NbTi2MoN4 (space group P4/mmm), at 4 GPa by PBE → N(E) within ~0.2 eV of EF 0.525 states/eV per atom
MgMn2Se4 (space group Fd-3m), moments aligned ferromagnetically by HSE03 → net magnetic moment μ 0.57 Bohr magnetons per atom
FeCo3PtNi3 (space group P4mm), uniaxial strain ε = +2% along [001] by PW91 → N(E) within ~0.2 eV of EF 1.045 states/eV per atom, DOS spin polarization near EF -65.42 %, max. atomic spin moment ms 2.772 μB
CeRu2Si2 (space group I4/mmm), under biaxial strain of -1.5% in the (001) plane by PBE (remark: without LO-TO splitting) → highest phonon wavenumber at q = 0 (without LO–TO splitting) 396 cm-1
In4TeSeS2, 2D slab, uniaxially strained in-plane by +2%, normal to a shortest lattice vector, remaining dimensions unchanged by HSE06@PBE → theoretical smallest direct gap 1.982 eV
RbCuMnS2 (space group I-4m2), under biaxial strain of -0.5% in the (100) plane by PBEsol → orientationally averaged effective hole mass (harmonic average) 1.132 m₀, max. atomic spin moment ms 3.598 μB, elastic strain energy 0.290 meV/atom, average of the two in-plane principal stresses (tension taken as positive) -0.435 GPa
TiSiP2I2 (space group Pm) by rev-vdW-DF2 → E_f -0.43 eV per atom
PtNi3GeSi3 (space group Pm), 4 GPa by MACE-MPA-0 (machine-learned potential) → atomic volume 13.0 Å³ per atom